Calculated properties

- solid Ga(iPr-amd)3, molecular crystal, space group R3, 1 formula unit per primitive cell, hypothetical packing copied from the In analogue, an ordered model of a disordered crystal: r2SCAN-D4//rev-vdW-DF2 (remark: the same calculation in rev-vdW-DF2 missed its lab check on differences between like compounds) electronic sublimation energy (no vibrational corrections) 126.0 kJ mol⁻¹, molar sublimation enthalpy Δ_subH_m(298 K) 122.6 kJ mol⁻¹, D4 dispersion correction to the static sublimation energy 94.4 kJ mol⁻¹
- solid Ga2(C4H10N2O2)(Me)4 (C4H10N2O2 has SMILES CN([O-])CCN(C)[O-]), molecular crystal, space group Pbcn, 4 formula units per primitive cell: rev-vdW-DF2 (remark: this method missed its lab check on differences between like compounds; this functional's sublimation energies depend on the pseudopotentials) electronic sublimation energy (no vibrational corrections) 106.3 kJ mol⁻¹, latent heat of sublimation at 298 K, estimated by subtracting 2RT from the static energy 101.4 kJ mol⁻¹, crystal dissociation energy into unrelaxed monomers 109.6 kJ mol⁻¹, molecular relaxation energy (gas-phase minimum minus isolated molecule at its crystal geometry) -3.2 kJ mol⁻¹
- sublimation reaction 2 HfCl4(s) → Hf2Cl8(g), chain structure, P2/c, Z = 2 (primitive cell): PBE0-D4//rev-vdW-DF2 (remark: the same calculation in rev-vdW-DF2 missed its lab check on differences between like compounds) electronic sublimation energy (no vibrational corrections) 151.2 kJ mol⁻¹, molar sublimation enthalpy Δ_subH_m(298 K) 146.3 kJ mol⁻¹
- bulk solid W(C6H6)2, molecular crystal, space group Pa-3, 4 formula units per primitive cell, hypothetical packing copied from the Cr analogue: r2SCAN-D4//rev-vdW-DF2 (remark: the same calculation in rev-vdW-DF2 missed its lab check on differences between like compounds; the crystal wasn't fully relaxed) electronic sublimation energy (no vibrational corrections) 92.9 kJ mol⁻¹, molar sublimation enthalpy Δ_subH_m(298 K) 87.9 kJ mol⁻¹, D4 dispersion correction to the static sublimation energy 59.7 kJ mol⁻¹
- the sublimation 1/3 Ga3(CH4N)3H6(s) → GaCH6N(g) (CH4N has SMILES C[NH-]), molecular crystal, space group Pna21, 4 formula units per primitive cell: rev-vdW-DF2 (remark: this method missed its lab check on differences between like compounds; this functional's sublimation energies depend on the pseudopotentials) electronic sublimation energy (no vibrational corrections) 133.7 kJ mol⁻¹, latent heat of sublimation at 298 K, estimated by subtracting 2RT from the static energy 128.7 kJ mol⁻¹
- direct conversion of solid In2I6 into In2I6 vapor, molecular solid, space group: P21/c, formula units per primitive cell: 2, packing: hypothetical, from the Ga analog: PBE0-D4//rev-vdW-DF2 (remark: the same calculation in rev-vdW-DF2 missed its lab check on differences between like compounds; the real compound may be bridged, and far less volatile) electronic sublimation energy (no vibrational corrections) 157.4 kJ mol⁻¹, molar sublimation enthalpy Δ_subH_m(298 K) 152.4 kJ mol⁻¹, D4 dispersion correction to the static sublimation energy 164.2 kJ mol⁻¹
- sublimation 1/4 Cu4(C3H5O2)4(s) → CuC3H5O2(g) (C3H5O2 has SMILES CCC(=O)[O-]), molecular crystal, sp. gr. P-1, Z_prim = 2, one ordered configuration of the disordered crystal: r2SCAN+rVV10//rev-vdW-DF2 (remark: the same calculation in rev-vdW-DF2 missed its lab check on differences between like compounds; the crystal's bond lengths may be wrong, to judge by measurements) electronic sublimation energy (no vibrational corrections) 305.1 kJ mol⁻¹, latent heat of sublimation at 298 K, estimated by subtracting 2RT from the static energy 300.2 kJ mol⁻¹
- solid Sn(C10H21N2)(hmds) (C10H21N2 has SMILES CC(C)(C)N=CC[N-]C(C)(C)C), molecular crystal, sp. gr. P-1, Z_prim = 2, one ordered configuration of the disordered crystal: PBE0-D4//rev-vdW-DF2 (remark: the same calculation in rev-vdW-DF2 missed its lab check on differences between like compounds) electronic sublimation energy (no vibrational corrections) 113.5 kJ mol⁻¹, latent heat of sublimation at 298 K, estimated by subtracting 2RT from the static energy 108.5 kJ mol⁻¹, D4 dispersion correction to the static sublimation energy 129.3 kJ mol⁻¹
- sublimation Ga2(C7H10F6NO2)2(Me)4(s) → Ga2(C7H10F6NO2)2(Me)4(g) (C7H10F6NO2 has SMILES COCCNCC([O-])(C(F)(F)F)C(F)(F)F), molecular solid, space group: P21/c, formula units per primitive cell: 2, packing: hypothetical, from the In analog: r2SCAN+rVV10//rev-vdW-DF2 (remark: the same calculation in rev-vdW-DF2 missed its lab check on differences between like compounds; the molecule's bonds changed as the crystal relaxed, so its structure may be wrong; the molecule's bonding changes as it leaves the crystal) electronic sublimation energy (no vibrational corrections) 183.5 kJ mol⁻¹, latent heat of sublimation at 298 K, estimated by subtracting 2RT from the static energy 178.6 kJ mol⁻¹
- solid Ru(tmeda)(acac)2, molecular crystal, space group P-1, Z = 2 in the primitive cell: rev-vdW-DF2 (remark: this method missed its lab check on differences between like compounds; this functional's sublimation energies depend on the pseudopotentials) electronic sublimation energy (no vibrational corrections) 131.5 kJ mol⁻¹, latent heat of sublimation at 298 K, estimated by subtracting 2RT from the static energy 126.5 kJ mol⁻¹, crystal dissociation energy into unrelaxed monomers 138.0 kJ mol⁻¹, molecular relaxation energy (gas-phase minimum minus isolated molecule at its crystal geometry) -6.6 kJ mol⁻¹
- solid C11H23PSi (SMILES C[Si](C)(C)P1C2CCCC1CCC2), molecular crystal, space group P21/c, Z = 4 in the primitive cell: rev-vdW-DF2 (remark: this method missed its lab check on differences between like compounds; this functional's sublimation energies depend on the pseudopotentials) electronic sublimation energy (no vibrational corrections) 104.7 kJ mol⁻¹, latent heat of sublimation at 298 K, estimated by subtracting 2RT from the static energy 99.7 kJ mol⁻¹, crystal dissociation energy into unrelaxed monomers 106.3 kJ mol⁻¹, molecular relaxation energy (gas-phase minimum minus isolated molecule at its crystal geometry) -1.6 kJ mol⁻¹
- sublimation 1/2 Al2(NEt2)2(tBu)2Cl2(s) → AlC8ClH19N(g), molecular crystal, SG P-1, 1 f.u./primitive cell, hypothetical structure modeled on the Ga analog: rev-vdW-DF2 (remark: this method missed its lab check on differences between like compounds; this functional's sublimation energies depend on the pseudopotentials) electronic sublimation energy (no vibrational corrections) 189.3 kJ mol⁻¹, molar sublimation enthalpy Δ_subH_m(298 K) 183.4 kJ mol⁻¹
- solid Ca(C9H19N4)2 (C9H19N4 has SMILES CC(=CC(C)=NN(C)C)[N-]N(C)C), molecular crystal, space group P21/c, Z = 4 in the primitive cell: r2SCAN-D4//rev-vdW-DF2 (remark: the same calculation in rev-vdW-DF2 missed its lab check on differences between like compounds) electronic sublimation energy (no vibrational corrections) 132.1 kJ mol⁻¹, latent heat of sublimation at 298 K, estimated by subtracting 2RT from the static energy 127.1 kJ mol⁻¹, D4 dispersion correction to the static sublimation energy 91.0 kJ mol⁻¹
- solid In(C17H32N3)(Me)2 (C17H32N3 has SMILES CCN(CC)C(=NC1CCCCC1)[N-]C1CCCCC1), molecular solid, space group: C2/c, formula units per primitive cell: 2, packing: hypothetical, from the Al analog: rev-vdW-DF2 (remark: this method missed its lab check on differences between like compounds; the real compound may be bridged, and far less volatile; this functional's sublimation energies depend on the pseudopotentials) electronic sublimation energy (no vibrational corrections) 132.2 kJ mol⁻¹, latent heat of sublimation at 298 K, estimated by subtracting 2RT from the static energy 127.2 kJ mol⁻¹, crystal dissociation energy into unrelaxed monomers 137.1 kJ mol⁻¹, molecular relaxation energy (gas-phase minimum minus isolated molecule at its crystal geometry) -4.9 kJ mol⁻¹
- sublimation 1/2 Ga2(tBu-dad)2H2(s) → GaC10H21N2(g), molecular crystal, sp. gr. P21/c, Z_prim = 2, one ordered configuration of the disordered crystal: r2SCAN+rVV10//rev-vdW-DF2 (remark: the same calculation in rev-vdW-DF2 missed its lab check on differences between like compounds) electronic sublimation energy (no vibrational corrections) 134.6 kJ mol⁻¹, latent heat of sublimation at 298 K, estimated by subtracting 2RT from the static energy 129.7 kJ mol⁻¹
- solid Ti(C8H9)(C7H7) (C8H9 has SMILES C=CCc1ccc[cH-]1, C7H7 has SMILES C1=CC=C[CH-]C=C1), ordered model of a disordered molecular solid, space group P21/c, 4 formula units in the primitive cell, assumed isostructural with the zirconium analog: rev-vdW-DF2 (remark: this method missed its lab check on differences between like compounds; this functional's sublimation energies depend on the pseudopotentials) electronic sublimation energy (no vibrational corrections) 112.0 kJ mol⁻¹, latent heat of sublimation at 298 K, estimated by subtracting 2RT from the static energy 107.0 kJ mol⁻¹, crystal dissociation energy into unrelaxed monomers 116.5 kJ mol⁻¹, molecular relaxation energy (gas-phase minimum minus isolated molecule at its crystal geometry) -4.6 kJ mol⁻¹
- solid Ru(cod)(C7H7F) (C7H7F has SMILES Cc1ccc(F)cc1), molecular crystal, space group P21/c, 4 formula units per primitive cell, an ordered model of a disordered crystal: r2SCAN-D4//rev-vdW-DF2 (remark: the same calculation in rev-vdW-DF2 missed its lab check on differences between like compounds) electronic sublimation energy (no vibrational corrections) 101.7 kJ mol⁻¹, latent heat of sublimation at 298 K, estimated by subtracting 2RT from the static energy 96.8 kJ mol⁻¹, D4 dispersion correction to the static sublimation energy 65.6 kJ mol⁻¹
- bulk solid Ru(C5H5)(CO)2I, molecular crystal, sp. gr. P21/c, Z_prim = 4, one ordered configuration of the disordered crystal: PBE0-D4//rev-vdW-DF2 (remark: the same calculation in rev-vdW-DF2 missed its lab check on differences between like compounds) electronic sublimation energy (no vibrational corrections) 99.5 kJ mol⁻¹, molar sublimation enthalpy Δ_subH_m(298 K) 94.4 kJ mol⁻¹, D4 dispersion correction to the static sublimation energy 86.6 kJ mol⁻¹
- solid Ni(C12H28NP2Se)2 (C12H28NP2Se has SMILES CC(C)P(N=P([Se-])(C(C)C)C(C)C)C(C)C), molecular crystal, space group P21/c, Z = 2 in the primitive cell: PBE0-D4//rev-vdW-DF2 (remark: the same calculation in rev-vdW-DF2 missed its lab check on differences between like compounds) electronic sublimation energy (no vibrational corrections) 164.7 kJ mol⁻¹, molar sublimation enthalpy Δ_subH_m(298 K) 162.1 kJ mol⁻¹, D4 dispersion correction to the static sublimation energy 196.0 kJ mol⁻¹
- sublimation 1/2 Ga2(C2H7N2)2H4(s) → GaC2H9N2(g) (C2H7N2 has SMILES CN(C)[NH-]), molecular crystal, space group Cc, 2 formula units per primitive cell: r2SCAN-D4//rev-vdW-DF2 (remark: the same calculation in rev-vdW-DF2 missed its lab check on differences between like compounds) electronic sublimation energy (no vibrational corrections) 148.5 kJ mol⁻¹, molar sublimation enthalpy Δ_subH_m(298 K) 141.1 kJ mol⁻¹
- solid Er(phen)(acac)3, molecular crystal, space group P21/c, 4 formula units per primitive cell: rev-vdW-DF2 (remark: this method missed its lab check on differences between like compounds; this functional's sublimation energies depend on the pseudopotentials) electronic sublimation energy (no vibrational corrections) 192.6 kJ mol⁻¹, latent heat of sublimation at 298 K, estimated by subtracting 2RT from the static energy 187.6 kJ mol⁻¹, crystal dissociation energy into unrelaxed monomers 206.3 kJ mol⁻¹, molecular relaxation energy (gas-phase minimum minus isolated molecule at its crystal geometry) -13.7 kJ mol⁻¹
- solid-to-gas conversion of 1/4 Ir4F20 into IrF5, molecular solid, space group: P21/c, formula units per primitive cell: 2, packing: hypothetical, from the Rh analog: r2SCAN-D4//rev-vdW-DF2 (remark: the same calculation in rev-vdW-DF2 missed its lab check on differences between like compounds) electronic sublimation energy (no vibrational corrections) 182.6 kJ mol⁻¹, molar sublimation enthalpy Δ_subH_m(298 K) 177.2 kJ mol⁻¹
- solid Zn(C9H12N2)(acac)2 (C9H12N2 has SMILES c1cc(N2CCCC2)ccn1), molecular crystal, space group Fdd2, 2 formula units per primitive cell: PBE0-D4//rev-vdW-DF2 (remark: the same calculation in rev-vdW-DF2 missed its lab check on differences between like compounds) electronic sublimation energy (no vibrational corrections) 180.4 kJ mol⁻¹, latent heat of sublimation at 298 K, estimated by subtracting 2RT from the static energy 175.5 kJ mol⁻¹, D4 dispersion correction to the static sublimation energy 174.2 kJ mol⁻¹
- solid Sc(C5Me5)2(CH2SiMe3) (CH2SiMe3 has SMILES C[Si](C)(C)[CH2-]), molecular crystal, space group P21/c, Z = 4 in the primitive cell: rev-vdW-DF2 (remark: this method missed its lab check on differences between like compounds; this functional's sublimation energies depend on the pseudopotentials) electronic sublimation energy (no vibrational corrections) 140.0 kJ mol⁻¹, latent heat of sublimation at 298 K, estimated by subtracting 2RT from the static energy 135.1 kJ mol⁻¹, crystal dissociation energy into unrelaxed monomers 146.4 kJ mol⁻¹, molecular relaxation energy (gas-phase minimum minus isolated molecule at its crystal geometry) -6.4 kJ mol⁻¹